Ta3Ga2N (space group P4132) by r2SCAN meta-GGA → bulk modulus 228 GPa
Sc$_4$C$_2$Se (space group Cmcm) by r2SCAN meta-GGA → bulk modulus 116 GPa
FePd4Cu (space group Cmmm) by r2SCAN meta-GGA → bulk modulus 179 GPa
MoNi$_4$Pd (space group F-43m) by r2SCAN meta-GGA → bulk modulus 241 GPa
PbO (space group Pmn2$_1$) by r2SCAN+rVV10 → bulk modulus 27 GPa [measured: PbO (phase not stated): bulk modulus 23.1 GPa]
NbRu$_2$P$_{12}$ (space group C2/c) by r2SCAN meta-GGA → bulk modulus 144 GPa
BaMg$_2$IrZn (space group P4/mmm) by r2SCAN meta-GGA → bulk modulus 57 GPa
Sr$_9$Ni$_7$O$_{21}$ (space group R-3c) by r2SCAN+U → bulk modulus 117 GPa
Ti$_2$MnCoPt$_2$Al$_2$ (space group P-4m2) by r2SCAN meta-GGA → bulk modulus 195 GPa
Ca$_7$Rh$_{20}$B$_{14}$ (space group Fmmm) by r2SCAN meta-GGA → bulk modulus 196 GPa
Co$_7$Sn$_8$ (space group P2/m) by r2SCAN meta-GGA → bulk modulus 114 GPa
VPd$_5$Ag$_2$ (space group I4/mmm) by r2SCAN meta-GGA → bulk modulus 157 GPa